Simulation summary

Q: What does mBJ give for Si replacing P (SiP) in SnP2O6F2 in P-3, trigonal (1 in 6)?
A: The calculated widest gap near the Fermi level is 5.237 eV and the calculated gap between filled and empty levels is 1.083 eV.

Q: What does r2SCAN give for Cu replacing In (CuIn) in monoclinic In2Ge2O7 (1 in 6)?
A: The calculated widest gap near the Fermi level is 1.306 eV and the calculated gap between filled and empty levels is 1.306 eV.
Experiment gives undoped In2Ge2O7 (C2/m) a band gap of 4.43 eV.

Q: What does r2SCAN+rVV10 give for enargite-type Cu3PS4?
A: The calculated widest gap near the Fermi level is 1.380 eV and the calculated gap between filled and empty levels is 1.380 eV.

Q: What does r2SCAN+D3(BJ) give for Ga6PAs5 in P31m?
A: The calculated widest gap near the Fermi level is 1.209 eV and the calculated gap between filled and empty levels is 1.209 eV.